DFT results

When double perovskite La2NiIrO6 is calculated with DFT (r2SCAN), the mass density is 8.35 g/cm³, the energy above the convex hull of competing phases is -13 meV atom⁻¹, the energy of cohesion is 6.07 eV per atom and the electronic DOS g(EF) is 0.04 per eV per atom.